Calculations on hexagonal C₄NTa₅ [P6₃/mmc, no. 194] with r²SCAN yield a mass per unit volume of 14.47 g/cm3, a decomposition energy ΔEd (compound minus competing phases) of 57 meV atom⁻¹, an atomisation energy per atom of 8.27 eV per atom and a DOS at EF of 0.26 per eV per atom.